Calculated properties

Q: What does MACE-MPA-0 (machine-learned potential) give for monoclinic Sc$_2$ZrS (#12)?
A: The volume is 22 Å³ per atom.

Q: What does TM give for monoclinic Ir$_2$AuZn$_3$ (#10)?
A: The volume is 14 Å³ per atom.

Q: What does r2SCAN+D3(BJ)-ATM+SOC give for rhombohedral CaMgSbI (#166)?
A: The volume is 33 Å³ per atom.

Task: estimate the MACE-MPA-0 (machine-learned potential) result for tetragonal Fe$_5$Co$_2$Pt$_2$Ni (#99).
Answer: volume 13 Å³ per atom

Task: estimate the DFT-PBEsol result for Ca2Pd3 (P4/mbm).
Answer: volume 20 Å³ per atom

Task: estimate the DFT-r2SCAN result for tetragonal La$_4$Cu$_2$O (#139).
Answer: volume 26 Å³ per atom

Q: What does r2SCAN+D3(BJ) give for rhombohedral CaAg$_2$Ga (#166)?
A: The volume is 21 Å³ per atom.

Task: estimate the SevenNet-0 (machine-learned potential) result for tetragonal RuRh$_2$NiAl$_4$ (#99).
Answer: volume 13 Å³ per atom